Calculated properties

Crystal & Space group & System & Method & Remark & Result \\
\hline
SrPbMg2O2S2 & P3m1, no. 156 & - & r²SCAN+rVV10 & - & crystal density 4.554 g cm⁻³; nearest-neighbor distance averaged over all atoms 2.175 angstrom; unit-cell edge length a 3.920 angstrom; c-axis lattice parameter 12.04 angstrom; average first-shell bond length around the Mg site 1.906 angstrom \\
TiW$_{3}$ & P4/mmm, no. 123 & - & AM05+SOC & - & density of states within about 0.2 eV of the Fermi energy 0.762 states/eV per atom; Fermi velocity averaged over the Fermi surface 5.252 10⁵ m/s \\
Cu2ZnSnSe3S & Cm & - & r2SCAN meta-GGA & doubtful: differences from other cells or methods may come from unequal k-meshes, smearings or other settings; without LO-TO splitting & highest optical phonon frequency at Γ 309 cm^-1 \\
SrAgZnAl2 & Imm2 & - & r2SCAN meta-GGA & - & heat of formation -0.3 eV atom⁻¹ \\
YBiCu2O4 & #164 & (1,1) superlattice & WC & - & atomic volume 16 A^3/atom \\
Zn$_{5}$S$_{2}$SeTe$_{2}$ & R3m, no. 160 & +0.5% uniaxial strain parallel to [1$\bar{1}$00] & HSE06 hybrid DFT & - & unit-cell edge length a 4.097 angstrom; c-axis lattice parameter 50.01 angstrom; crystal density 4.986 g cm⁻³; nearest-neighbor distance averaged over all atoms 2.455 angstrom; minimum first-shell coordination distance d$_{min}$ of Te 2.582 angstrom; longest Te bond length in the first coordination shell 2.658 angstrom \\
KTlBa$_{2}$Br$_{6}$ & R3, no. 146 & - & DFT (PBEsol) & - & harmonic mean of the directional hole effective masses 8.962 m_0; isotropic shear modulus μ (Hill approximation) 3.90 GPa; Young's modulus (Voigt–Reuss–Hill average) 10.81 GPa; elastic tensor component C$_{11}$ 24.61 GPa; elastic tensor component C$_{12}$ 17.19 GPa \\
Cd$_{5}$Zn & P$\bar{6}$m2, no. 187 & lattice fixed to that of Mg$_{5}$Zn & DFT (PBEsol) & - & ρλ product along [001] 7.755 10⁻¹⁶ Ω m² \\
Pb5SnTe6 & C2/m & +1.5% biaxial strain in the (100) plane & GFN1-xTB (tight binding) & - & min. optical phonon freq. at Γ (imag. as negative) 31.06 cm^-1 \\
Ta5VN6 & P-6 & - & DFT (PBEsol) & - & heat of formation -1.3 eV atom⁻¹ \\
MoSi3C4 & Cm & - & MACE-MPA-0 (machine-learned potential) & without LO-TO splitting & highest optical phonon frequency at Γ 710 cm^-1 \\
hexagonal gallium monophosphide & - & (11$\bar{2}$0) in-plane biaxial strain of -2.25%, no out-of-plane cell relaxation & DFT (PBEsol) & - & strain energy E$_{s}$ 15.11 meV atom⁻¹; average of the two in-plane principal stresses (tension taken as positive) -5.239 GPa \\
PdTa2S4Se2 & C2/m & - & BEEF-vdW & - & calculated bandgap 0.0 eV \\
PdPt2Sb2 & R-3m & - & r²SCAN+SOC & doubtful: it includes the strain energy of another functional's geometry & heat of formation -0.4 eV atom⁻¹ \\
pentacopper silicide & Cmmm, no. 65 & - & DFT (PBEsol) & without LO-TO splitting & highest optical phonon frequency at Γ 282 cm^-1 \\
K$_{2}$CuIrH$_{6}$ & P$\bar{3}$m1, no. 164 & -0.5% biaxial strain parallel to (0001) & DD-r²SCANH & - & calculated smallest valence-to-conduction band gap at the same k-point 4.509 eV \\